Calculated properties

Compound	Space group	Theory	Remark	Ge3Si3N8–Zr3Si3N8 mixing energy (Pm endmembers as reference) [meV per atom]
monoclinic ZrGe2Si3N8	Pm	PW91	doubtful: it includes the strain energy of another functional's geometry	24.87